DFT-HSE06 predicts that a tantalum dopant on a molybdenum site in Mo<sub>2</sub>Si (I4/mcm) (on 1 of 16 sublattice sites) has a density of states within about 0.4 eV of the Fermi energy of 0.529 states/eV per atom. DFT-PBEsol predicts that a nitrogen dopant on a sulfur site (site 1 of 2) in Y<sub>4</sub>CS<sub>3</sub> (I4/mmm) (on 1 of 12 sublattice sites) has a density of states within about 0.4 eV of the Fermi energy of 0.262 states/eV per atom.